When the (010) facet of orthorhombic Au3In2Sb (Cmcm) (3.7 Å film) is calculated with hybrid DFT (HSE06) (remark: doubtful: it includes the strain energy of another functional's geometry), the surface formation energy is 0.51 J/m2.
When the (001) facet of orthorhombic Sc3SiSe2 (Immm) (11.5 Å film) is calculated with r²SCAN+D3(BJ)-ATM+SOC, the workfunction is 3.05 eV.